Crystal & Case & Theory & Remark & Result \\
\hline
reaction Si3H8* → SiH3SiHSiH3* + H* on Si-terminated CoSi2(111) precovered with 3.6 CO per nm² & A = 1.12 nm² & optB88-vdW//rev-vdW-DF2 & the same calculation in rev-vdW-DF2 missed its lab check on clean surfaces' barriers & activation energy from the adsorbed reactant 0.59 eV \\
CH3OH(a) → CH3(a) + OH(a) on Mo(321) precovered with 9.0 × 10¹⁴ CO/cm² & A = 1.11 nm² & RPBE//rev-vdW-DF2 & the layer has a lower arrangement that the search missed; the search may have missed a lower arrangement of the layer; the barrier may be too low, as DFT didn't follow the whole path & activation energy from the adsorbed reactant 1.52 eV; ETS − E(gas-phase reactant) 1.26 eV \\